First-principles data

crystal, symmetry, theory, EFG Vzz (Ca) [×10²¹ V/m²]
Ca1 Ga6 Zn1, P4/mmm, r²SCAN, 0.04